Calculated properties

When the reaction Al(N(CH3)2)* → Al* + N(CH3)2* on Al/Rh-terminated RhAl(110) precovered with 5.9 P per nm² (lateral cell area: 1.01 nm²) is calculated with rev-vdW-DF2 (remark: this method puts whole depositions too far uphill; the surface itself rearranges), the ΔE of reaction with adsorbates at infinite separation is 0.97 eV.
When the loss of one H atom from adsorbed BH₃ to the Mo(321) surface, leaving BH₂* and H*, at a chlorine precoverage of 7.2 atoms per nm² (lateral cell area: 1.11 nm²) is calculated with optB88-vdW//rev-vdW-DF2 (remark: not checked against measurements; the layer rearranges into a higher form than its reference, and a lower one may exist), the ΔE of reaction with adsorbates at infinite separation is -0.46 eV.